Calculated properties

The (110) surface of In2GaAlSe6 [C2/c] (8.7 Å film) was studied in HSE06 hybrid DFT, where its surface energy equals 0.29 J/m2.

Within DFT (PBEsol), the (101) face of Li2CuSn2 [No. 141] (film thickness 8.6 Å) is found to have a surface energy of 0.80 J/m2.

The (100) face of CsTaSBr4 [No. 5] (film thickness 11.3 Å) was studied in DFT (PBEsol), where its surface energy equals 0.02 J/m2.

The (100) face of BaYBi [No. 139] (film thickness 9.8 Å) was studied in PET-OMAD-S (machine-learned potential), where its surface energy equals 0.58 J/m2.

The (11-20) face of FeCo3Ni2 [No. 156] (film thickness 3.7 Å) was studied in HSE06 hybrid DFT (remark: doubtful: it includes the strain energy of another functional's geometry), where its surface energy equals 1.81 J/m2.

Within DFT (PBEsol), the (100) surface of UBiTe [P4/nmm] (4.3 Å film) is found to have a surface energy of 0.70 J/m2.

The (100) face of InCu3Au4Sn4 [No. 12] (film thickness 19.9 Å) was studied in HSE06 hybrid DFT (remark: doubtful: it includes the strain energy of another functional's geometry), where its surface energy equals 0.65 J/m2.

Within PET-OMat-S (machine-learned potential), the (110) face of EuHg [No. 221] (film thickness 8.1 Å) is found to have a surface energy of 0.48 J/m2.

The (100) face of RbSnCl3 [No. 11] (film thickness 10.9 Å) was studied in PET-OMAD-S (machine-learned potential), where its surface energy equals 0.12 J/m2.

Within DFT (PBEsol), the (010) face of La3NPBi [No. 11] (film thickness 6.5 Å) is found to have a surface energy of 0.99 J/m2.

The (101) face of La5In3 [No. 140] (film thickness 5.5 Å) was studied in r2SCAN meta-GGA, where its surface energy equals 0.79 J/m2.

The (11-20) face of HfZrN2 [No. 187] (film thickness 6.3 Å) was studied in optB88-vdW (remark: doubtful: it includes the strain energy of another functional's geometry), where its surface energy equals 2.72 J/m2.

The (010) face of Sr2SbSnP [No. 11] (film thickness 13.2 Å) was studied in r²SCAN+SOC (remark: doubtful: it includes the strain energy of another functional's geometry), where its surface energy equals 0.62 J/m2.

The (10-10) face of Sc2Ni3Zn [No. 194] (film thickness 12.9 Å) was studied in DFT (PBEsol), where its surface energy equals 1.93 J/m2.

Within r2SCAN meta-GGA, the (010) face of CuSnSbSe3 [No. 11] (film thickness 10.0 Å) (remark: doubtful: it includes the strain energy of another functional's geometry) is found to have a surface energy of 0.25 J/m2.

The (11-20) surface of V2PdAgS4 [P-3m1] (4.7 Å film) was studied in DFT (PBEsol), where its surface energy equals 1.20 J/m2.

Within DFT (PBEsol), the (10-10) face of hexagonal Laves phase LuRe2 (film thickness 13.8 Å) is found to have a surface energy of 2.57 J/m2.

The (110) face of Mg4Ga2N [No. 141] (film thickness 6.0 Å) was studied in PET-OMAD-S (machine-learned potential), where its surface energy equals 1.10 J/m2.

The (100) face of BaIrNiAs2 [No. 119] (film thickness 6.0 Å) was studied in MACE-MPA-0 (machine-learned potential), where its surface energy equals 0.73 J/m2.

Within PET-OMat-S (machine-learned potential), the (100) surface of GdZnAsO [P4/nmm] (7.9 Å film) is found to have a surface energy of 0.77 J/m2.

Within HSE06 hybrid DFT, the (100) face of Zr5In [No. 65] (film thickness 6.6 Å) (remark: doubtful: it includes the strain energy of another functional's geometry) is found to have a surface energy of 1.63 J/m2.

The (0001) face of PtNi2Cu3 [No. 166] (film thickness 18.8 Å) was studied in DFT (PBEsol), where its surface energy equals 1.67 J/m2.

The (100) surface of Sc2In3GaN6 [C2/m] (9.6 Å film) was studied in r2SCAN meta-GGA, where its surface energy equals 1.95 J/m2.

The (110) face of NaAlF4 [No. 63] (film thickness 7.1 Å) was studied in r2SCAN meta-GGA, where its surface energy equals 0.60 J/m2.